Calculated properties

Formula & Symmetry & System & Method & Remark & Result \\
\hline
bcc iron & - & Al_Fe, 1 in every 32 substituted & PBEsol+DMFT & - & largest long-lived d-shell local moment in the paramagnetic state 1.825 μB; max. d-shell μ_inst 2.360 μB \\
MgVN2 & R-3m & (11-20) surface, 4.3 Å film & r2SCAN+D3(BJ)-ATM & - & largest local spin magnetic moment μ_spin 0.701 μB \\
Au (gold) & - & Ir_Au, 1 in every 27 substituted & optPBE-vdW & doubtful & energy of substitution 1.08 eV \\
tetragonal LaRuGe3 & I4mm & (1 0 0)-oriented surface, 8.8 Å thick film & DFT-HSE06 & - & calculated bandgap energy 0.00 eV \\
hexagonal ordered AgBr0.5I0.5 & P63mc & isolated sheet, 1 ML & DFT (LDA) & doubtful & valence band maximum below the vacuum level 6.22 eV \\
orthorhombic In5GaAs4Sb2 & Pmm2 & Al_In (site 1 of 5), 1 in every 10 substituted & DFT-HSE06 & - & calculated max. energy gap near EF 0.285 eV; calculated highest occupied to lowest unoccupied eigenvalue gap 0.285 eV \\
orthorhombic In2Ga5As2Sb5 & Imm2 & Te_As, 1 in every 4 substituted & DFT-HSE06 & - & calculated highest occupied to lowest unoccupied eigenvalue gap 0.000 eV \\
YCuP & P-6m2 & (11-20) surface, 11.7 Å film & DFT-PBEsol & - & γ_surf 1.69 J m-2 \\
trigonal TiNb3C2As2 & P3m1 & (11-20)-oriented surface, 8.2 Å thick film & DFT-PBEsol & - & density of states N(E) averaged over approximately EF ± 0.2 eV 0.562 states/eV per atom \\
trigonal Zr3PtCu2Al3 & P31m & V_Zr^{0}, periodic cell with 27 atoms & MS-PBEl & - & density of states N(E) averaged over approximately EF ± 0.4 eV 0.629 states/eV per atom \\
tetragonal ordered Cd0.25Hg0.5Zn0.25S & I-42m & - & DD-PBE0 & - & calculated max. energy gap near EF 1.270 eV; calculated highest occupied to lowest unoccupied eigenvalue gap 1.270 eV \\
orthorhombic TaW2Mo & Imm2 & (0 1 0)-oriented surface, 6.7 Å thick film & r2SCAN+SOC & doubtful & density of states N(E) averaged over approximately EF ± 0.2 eV 0.863 states/eV per atom \\
SnGe3Te4 & R3m & neutral Ge-on-Sn antisite, 32-atom cell & DFT-HSE06 & - & calculated max. energy gap near EF 0.517 eV; calculated highest occupied to lowest unoccupied eigenvalue gap 0.517 eV \\
orthorhombic Sr2CdPAs & Cmc21 & (1 0 0)-oriented surface, 8.7 Å thick film & DFT-HSE06 & - & average nearest-neighbor distance ⟨dNN⟩ 2.755 Å; film thickness t from the outermost nuclear positions 6.786 Å; shortest interatomic distance d_min 2.550 Å \\
orthorhombic Hf2TaMoSi2 & Pmc21 & Zr_Ta, 1 in every 4 substituted & MS-B86bl & - & density of states N(E) averaged over approximately EF ± 0.4 eV 0.360 states/eV per atom \\
Pt3Cu5 & Cmmm & Zn substituting for Cu (site 1 of 3), 1 in 20 & DFT-r2SCAN & - & lattice parameter a 7.256 Å; cell parameter along the b axis 7.565 Å; c lattice constant 3.810 Å; average bond length at the dopant site (12 nearest neighbors) 2.644 Å; ΔV/V (per-atom volumes) 0.356 % \\
monoclinic Pt5Ni3Si8 & Pm & V_Pt^{0} (site 1 of 5), periodic cell with 32 atoms & BLYP & - & density of states N(E) averaged over approximately EF ± 0.4 eV 0.262 states/eV per atom \\
tetragonal KAgF4 (potassium tetrafluoroargentate(III)) & I4/mcm & V_K^{0}, periodic cell with 24 atoms & DFT-PBEsol & - & average displacement of first-nearest-neighbor atoms away from the defect site 0.194 Å; largest displacement of a host atom 0.521 Å \\
hexagonal Sc2HfB6 & P6/mmm & - & MACE-MPA-0 (machine-learned potential) & - & ΔHf -0.94 eV/atom \\
monoclinic ZrTe3 (zirconium tritelluride) & P21/m & isolated sheet, 2-layer-thick film & rVV10 & doubtful & workfunction 5.08 eV \\
triclinic Al3Ga3P5As & P1 & - & DFT-HSE06 & - & volumetric mass density 3.449 g cm⁻³; average nearest-neighbor distance ⟨dNN⟩ 2.374 Å; lattice parameter a 5.507 Å; cell parameter along the b axis 6.740 Å; c lattice constant 7.785 Å; mean Ga–neighbor distance (4 nearest neighbors) 2.386 Å \\
orthorhombic SrPd2Sb & Pnma & (1 0 0)-oriented surface, 11.6 Å thick film & DFT-PBEsol & - & workfunction 4.24 eV \\
triclinic La13Zn2 & P-1 & Ga_Zn, 1 in every 4 substituted & DFT-PBEsol & - & density of states N(E) averaged over approximately EF ± 0.4 eV 1.366 states/eV per atom \\
Ga3Al2NP4 & - & thin (010)-oriented layer, roughly 8 angstroms thick, using the ordered phase's crystallographic axes & HSEsol & - & electron affinity (EA) 3.92 eV \\
HfTi2N & Cmmm & - & DFT-HSE06 & - & density of states N(E) averaged over approximately EF ± 0.2 eV 0.299 states/eV per atom; ⟨vF⟩ 4.842 10⁵ m/s \\
tetragonal ordered CdSe0.5Te0.5 & I-42d & (1 1 0)-oriented surface, 8.9 Å thick film & DFT (LDA) & - & valence band maximum below the vacuum level 5.68 eV \\
monoclinic PdAu2Zn6 & C2/m & (0 0 1)-oriented surface, 7.8 Å thick film & HISS & - & density of states N(E) averaged over approximately EF ± 0.2 eV 0.242 states/eV per atom \\
tetragonal Ta2MoZn & P4/mmm & - & DFT-HSE06 & - & density of states N(E) averaged over approximately EF ± 0.4 eV 0.320 states/eV per atom \\
orthorhombic Rb2AgNbS4 & Fddd & (0 1 0)-oriented surface, 10.1 Å thick film & DFT-r2SCAN & - & γ_surf 0.25 J m-2 \\
orthorhombic ordered In0.8Ga0.2N & Imm2 & (1 0 0)-oriented surface, 5.2 Å thick film & SOGGA & - & valence band maximum below the vacuum level 5.01 eV \\
monoclinic ordered Rb0.5K0.5SbS2 & C2 & (1 0 0)-oriented surface, 15.2 Å thick film & DFT-r2SCAN & - & valence band maximum below the vacuum level 4.65 eV \\
orthorhombic K2VCl3F & Immm & (0 1 0)-oriented surface, 9.8 Å thick film & DFT-HSE06 & not the ground state & magnetic moment 0.43 μB/atom \\